Computed values

* monoclinic CdHg₃Mg₄S₂Se₆ (Cm), -2% uniaxial strain along [010]: PBEsol+D3(BJ) hole effective mass m_h* harmonically averaged over directions 0.224 m_0
* AlGaWO6 (P-31c): PBEsol hole effective mass m_h* harmonically averaged over directions 1.009 m_0, shear modulus (VRH average) 105.2 GPa, VRH-averaged elastic modulus E 270.2 GPa, C11 378.2 GPa, C12 167.3 GPa